Computed values

Formula	Symmetry	Case	Theory	Remark	Result
hydroxylated monoclinic ZrO2(001) surface bearing 7.5 bridging OH per nm²	-	reaction O-Zr(C5H5)(NMe2)2* + H2O → O-Zr(C5H5)(NMe2)(OH)* + HNMe2 (co-reactant's ligand exchange; following O-H* + ZrCp(NMe2)3 → O-Zr(C5H5)(NMe2)2* + HNMe2; the grafted Zr is bonded to two O and one OH of the surface), 1.07 nm² supercell	r2SCAN+rVV10	-	zero-point vibrational energy (ZPVE) correction to the barrier from the adsorbed state -0.01 eV; change in zero-point energy from the separated reactants to the transition state 0.10 eV; ZPE correction to the pre-reaction adsorption energy 0.11 eV; ZPE correction to the reaction energy from separated reactants to separated products 0.05 eV
3C-GaP	-	titanium on the gallium site, spin state with total moment 0 μB for defect charge +1 and 1 μB for defect charge 0	HISS + one-dimensional multiphonon theory with HSE06 coupling	other routes probably dominate; depends on where the coupling is taken; such values missed their lab check badly, and real capture can be far faster	direct nonradiative multiphonon hole capture cross section at T = 300 K, initial charge state 0 1.8e-19 cm²
MoN	Pnma	interstitial B, another low site, B takes a site of N and pushes that atom out, B next to 6 Mo, host N displaced off the lattice sites, 0.07 Å from the nearest ideal N site	DFT-r2SCAN	-	partial charge on boron from Bader analysis -0.88 e; boron atomic volume V from Bader partitioning 8.7 Å³
amorphous mixed oxide of indium, gallium and zinc in the atomic proportions 2:1:2	-	O atom (neighbours Ga at 1.89 Å (which has 5 O), Zn at 1.90 Å (4 O), Zn at 1.91 Å (5 O); 3.95 Å from the defect) at an O vacancy (charge 0; the missing O was bonded to 1 In and 3 Zn; nearest metals Zn at 1.5 Å, In at 1.9 Å, Zn at 2.3 Å, Zn at 2.5 Å and Zn at 3.7 Å), broadening of 1 eV, energy axis shifted so the ZnO peak matches experiment	r2SCAN with half a core hole	such values missed their lab check; a learned potential made the glass	X-ray absorption onset E_onset at the O K edge (0.25 Mb criterion) 531.72 eV; centre of gravity of the oxygen K-edge X-ray absorption spectrum over 528–548 eV 539.19 eV; O K-edge XANES peak energy (peak 1 of 5) 536.1 eV; position of the 2nd of 5 oxygen K-edge absorption peaks 538.6 eV; O K-edge absorption peak energy (3rd of 5 peaks) 541.0 eV; X-ray absorption peak energy Ep (O K edge, 4th of 5 peaks) 542.7 eV
single Si vacancy in the near-interface region of Si2N2O on (001)-oriented Si	-	3.5 Å into the Si from interface 1, Si coordination 4	HISS	one site in one model; a nearby site is lower; a lower state of another sort isn't counted; a broken-symmetry spin state; the same calculation in HSE06 missed its lab check	effective Hubbard correlation energy U of the defect at charge +1 0.33 eV; effective Hubbard correlation energy U of the defect at charge 0 0.93 eV; effective Hubbard correlation energy U of the defect at charge -1 0.41 eV; effective Hubbard correlation energy U of the defect at charge -2 0.52 eV
bare m-HfO2(-111) surface	-	intact adsorbed SiF4, adsorbate coverage of 0.76 per nm²	r2SCAN on r2SCAN+rVV10 geometries	at best metastable, as a reacted form is lower	change in vacuum level on adsorption (after minus before) 0.63 eV
bare WC(0001), ending in W	-	ordered monolayer of the phosphonic acid C4H11O3P (R-PO(OH)2 → RPO3H* + ½ H2, R = butyl), surface density 3.9 molecules per nm², 2 in each cell	rev-vdW-DF2	not checked against measurements	reaction energy per molecule relative to the uncoated surface and gas-phase molecules (negative = favorable) -3.00 eV; reaction energy per unit area relative to the uncoated surface and gas-phase molecules (negative = favorable) -11.7 eV/nm²; WF of the uncoated surface 5.12 eV
amorphous ternary oxide containing gallium and zinc in a mole ratio of 1 to 1	-	O atom (bonded to 2 Ga and 1 Zn; 2.61 Å from the defect) at an O vacancy (charge 0; the missing O was bonded to 2 Ga and 1 Zn; nearest metals Ga at 1.2 Å, Ga at 1.7 Å, Zn at 2.7 Å, Ga at 3.1 Å and Zn at 3.3 Å)	DFT-r2SCAN	such values missed their lab check; a learned potential made the glass	nuclear quadrupole coupling constant C_Q of ¹⁷O 4.16 MHz; EFG asymmetry parameter η 0.87
amorphous Ga2O3	-	Ga atom (with a share of the trapped electrons; neighbours O at 1.85, 1.90 and 1.93 Å; nearest metal Ga at 2.47 Å; 3.62 Å from the defect) at interstitial H (charge -1; as a hydroxyl; nearest metals Ga at 2.4 Å, Ga at 2.4 Å, Ga at 2.6 Å, Ga at 2.6 Å and Ga at 2.6 Å)	LAK on r2SCAN geometries	such values missed their lab check; a learned potential made the glass; metals trap two of the electrons; includes a lasting rearrangement of the glass	C_Q(⁷¹Ga) -22.4 MHz; EFG asymmetry parameter η 0.71
(Ba, Zr) co-substituted perovskite SrTiO3 (1 Ba on Sr sites and 1 Zr on Ti sites per 8 formula units)	-	one quasi-random cell, stress-free, space group R3, pseudocubic axes a ≤ b ≤ c	PBEsol on r2SCAN+rVV10 geometries	not checked against measurements	mean O Born charge Z* parallel to a -3.05 e; ⟨Z*bb⟩ of O -3.05 e; Born effective charge along c averaged over all O ions -3.05 e
amorphous ternary oxide containing indium and gallium in a mole ratio of 1 to 2	-	random atom, non-defective	HSE06 ΔSCF on r2SCAN geometries	not checked against measurements; a learned potential made the glass	mean shift in O 1s core-electron binding energy (ΔCEBE) across 64 sites, measured from the oxygen average in the defect-free film -0.02 eV; lowest O 1s core-level shift among 64 sites, relative to the mean O 1s binding energy of the defect-free film -0.89 eV; XPS binding-energy shift of O 1s from the oxygen average in the defect-free film (highest value among 64 sites) 1.14 eV; O 1s XPS BE shift variability between sites (1 SD, n = 64) 0.45 eV; site-averaged O 1s CLS in 3-fold gallium coordination (12 sites, site BE minus mean O BE in the defect-free film) 0.33 eV; mean O 1s binding-energy shift of the 16 sites coordinated by 2 In and 1 Ga, referenced to the mean for O in the defect-free film -0.22 eV
adsorbate-free W2N(001) (tetragonal, β-Mo2N prototype)	-	ordered monolayer of the thiol C8H18S (R-SH → RS* + ½ H2, R = octyl), surface density 3.64 molecules per nm², 2 in each cell	BEEF-vdW on rev-vdW-DF2 geometries	not checked against measurements	WF of the uncoated surface 4.18 eV
interstitial H in amorphous In-Si-Zn oxide (In:Si:Zn = 3:1:2)	-	Fermi level at the conduction band minimum, against ½H2	HISS	a learned potential made the glass; not checked against measurements	spread (σ) between samples of the formation energy at the lowest-energy site, charge state +1 0.12 eV; standard deviation across samples of the formation energy at the most stable site in charge state -1 (hydride only for charge -1) 0.26 eV
single F-for-O substitution in an amorphous oxide with cation composition In:Ga:Zn = 4:2:3	-	averaged over sites	DFT-r2SCAN	a learned potential made the glass; not checked against measurements; a lower hop is often missed; one hop doesn't show how mobile it is	minimum single-hop activation energy for F migration, q = +1 1.62 eV
ZrCl4 adsorbed on bare tetragonal SrTiO3(001), SrO-ended	-	coverage 0.83 per nm², intact	HSE06-D3//r2SCAN+rVV10	not checked against measurements; the real surface's reconstruction is left out; a bond of the surface opens	adsorbate binding energy Eb (more negative = stronger binding) -5.07 eV
pristine (10-10) facet of hexagonal wurtzite ZnO	-	etch step F2(g) → 2 F (each on 2 Zn) (F2 breaking its F-F bond), 1.34 nm² surface cell	r2SCAN+rVV10	charges from the smooth valence density	total Bader charge Q of the gas-derived atoms in the adsorbed-product structure -1.49 e
amorphous In-Ga-Zn oxide (In:Ga:Zn = 1:2:1)	-	O atom (bonded to 1 In, 2 Ga and 1 Zn; to 1 In and 2 Ga without the defect; 1.97 Å from the defect) at an O vacancy with one H 3.9 Å away (charge -1; as H on metal; the missing O was bonded to 1 In and 2 Ga; the metals nearest to the vacant site are In at 1.4 Å, Ga at 1.7 Å, Zn at 2.2 Å, Ga at 2.8 Å and Zn at 3.6 Å)	DFT-r2SCAN	such values missed their lab check; a learned potential made the glass; metals trap two of the electrons, and in HSE06 such forms are almost never as stable as charge +1	nuclear quadrupole coupling constant C_Q of ¹⁷O 3.57 MHz; EFG asymmetry parameter η 0.33
F-covered monoclinic ZrO2(-111), 18.0 F atoms/nm²	-	reaction Zr* + CH3CN(g) → Zr(CH3CN)* at a top Zr atom (originally bonded to 6 F; already out on the surface, 6.4 Å from its lattice site), for a reconstructed variant of the surface, lateral cell area 1.33 nm²	rev-vdW-DF2//r2SCAN+rVV10	not checked against measurements; includes a rearrangement of the surface; the surface has many rebuilt forms, and lower ones may exist; the surface is metastable, as it has a lower form	ligand uptake energy (negative = exothermic) -1.25 eV
amorphous ternary oxide containing gallium and zinc in a mole ratio of 1 to 2	-	O atom (bonded to 1 Ga and 3 Zn at 1.84 to 2.09 Å) (the lower in coupling of 2 such), quenched structure 5, no defects	HSE06 on r2SCAN geometries	such values missed their lab check; a learned potential made the glass	nuclear quadrupole coupling constant C_Q of ¹⁷O -2.96 MHz
amorphous ternary oxide containing indium and gallium in a mole ratio of 1 to 5	-	O atom (neighbours Ga at 1.89 Å (which has 4 O), Ga at 1.92 Å (4 O), Ga at 1.96 Å (4 O); H at 2.20 Å; 1.86 Å from the defect) at an O vacancy holding one H (charge +1; as H on metal; the missing O was bonded to 3 Ga; nearest metals Ga at 1.8 Å, Ga at 1.9 Å, Ga at 2.2 Å, Ga at 3.6 Å and Ga at 3.8 Å)	r2SCAN ΔSCF	not checked against measurements; a learned potential made the glass; without the cell's charged background, about 0.2 eV higher per unit of positive charge	ΔBE(O 1s) relative to the O mean in the defect-free film 0.26 eV
Si0.5Ge0.5(100), with OH on each dimer's Si and H on its Ge, on alternate sides of the row	-	band of the bend of GeH bonded to Ge and two Si (the higher in wavenumber of 2 such; one mode per cell) at the reacting site after the step O-H* + MoO2Cl2 → O-MoO2Cl* + HCl, cell area 1.2 nm²	r2SCAN+rVV10	one random arrangement of the alloy; the product may have lower forms	harmonic vibrational wavenumber ν̃ 592 cm⁻¹; harmonic wavenumber with deuterium substituted for hydrogen 422 cm⁻¹
HfC	Fm-3m	Rh on Hf's site	DFT-r2SCAN	not checked against measurements	solution energy of Rh relative to bulk Rh and bulk Hf 4.58 eV
C2H4NO2⁻ binding to [Cu(C2H4NO2)(H2O)4]⁺ in water to give [Cu(C2H4NO2)2(H2O)2] with release of 2 H2O	-	ligand, in any protonation state: glycinate	PBE0-D3(BJ)/SMD//B3LYP-D4 with 12 explicit outer waters	the same calculation in ωB97M-V/SMD missed its lab check; the method's mean absolute error on like measurements is 3.3 log units	log K for binding at 25 °C 9.7
an O vacancy with added F near the interface of orthorhombic Hf0.5Zr0.5O2(100) on amorphous Al2O3	-	0.0 Å into the amorphous Al2O3 from interface 1	DFT-r2SCAN	one site in one model; shallow levels aren't counted	stable charge across the gap of orthorhombic Hf0.5Zr0.5O2 1 e
Rh(111) (clean surface)	-	Cl atom (in Cl3MoO; bonded to Mo, and to 2 Rh of the surface) of the adsorbed product of the step MoOCl4 → MoOCl3* + Cl*, adsorbate coverage of 1.01 per nm²	PBEsol ΔSCF on r2SCAN+rVV10 geometries	its lab check passed, but had no case like this; the product may have lower forms	EB(Cl 2p3/2) (EF = 0, calibrated to one experimental line) 198.68 eV
GaF3(01-12) with one added GaF3 unit	-	reaction GaI* + F* + HI(g) → GaI2* + HF(g) at the added Ga atom (originally bonded to 6 F), 2.01 nm² cell	rev-vdW-DF2//r2SCAN+rVV10	not checked against measurements	ligand uptake energy (negative = exothermic) -0.46 eV
amorphous ternary oxide containing indium and zinc in a mole ratio of 1 to 1	-	In atom (bonded to 6 O; 3.65 Å from the defect) at an O vacancy (charge 0; the missing O was bonded to 2 In and 2 Zn; nearest metals Zn at 1.7 Å, In at 1.8 Å, In at 2.1 Å, Zn at 2.3 Å and Zn at 3.0 Å)	DFT-r2SCAN	such values missed their lab check, which had only other elements; a learned potential made the glass	¹¹⁵In C_Q 163 MHz; EFG asymmetry parameter η 0.46
Σ5 (310)[001] symmetric tilt coincidence-site-lattice boundary in CsCl-type IrAl with Zr occupying the Ir site	-	one solute per 0.85 nm² of boundary area	DFT-r2SCAN	not checked against measurements	Rice-Wang strengthening energy per solute atom (positive = strengthening, negative = embrittling), solute in its most stable site on either fracture surface -0.97 eV; change in work of separation per unit area (solute at its most stable site on either fracture surface) -0.18 J m⁻²; free-surface segregation energy ΔE_seg^FS in IrAl, relative to the solute on a substitutional bulk site, for the most stable site on either fracture surface (negative = segregation favored) -3.80 eV
B2H6 adsorbed on bare Ti(0001)	-	coverage 0.84 per nm², reacted: split into BH2 (on Ti), BH3 (on Ti) and H (on Ti), 3 B-H bonds opened	RPBE	the slab's magnetism is unchecked	shortest adsorbate–surface B–Ti distance 2.22 Å
a single Ir adatom on monolayer 1T-HfS2	-	-	rev-vdW-DF2	the same calculation in r2SCAN+rVV10 missed its lab check on barriers	minimum activation energy for surface diffusion by hopping 0.466 eV
ligand redistribution ReCl5(g) + SiH(CH3)3(g) → ReHCl4(g) + SiCl(CH3)3(g)	-	-	PBE0-D3(BJ)//ωB97X-D3(BJ)	not checked against measurements; strong spin-orbit coupling is left out	ΔrH(298 K) -52.0 kJ/mol
the gas-phase dissociative ionization e⁻ + Hnacnac → CH3NC(CH3)CHC(CH3)NH⁺ (rearranged) + CH3 + 2 e⁻	-	parent molecule: N,N'-dimethyl-2,4-pentanediimine (enamine)	CCSD(T)//ωB97X-D3(BJ)	-	thermodynamic threshold energy at 0 K 7.88 eV